CdPt3O6 in Cmmm, orthorhombic was studied in DFT (r2SCAN), where its bulk modulus B equals 219 GPa.
Within HISS, Mg4CdZnSe6 in P2/m, monoclinic is found to have a theoretical band gap Eg of 1.9 eV.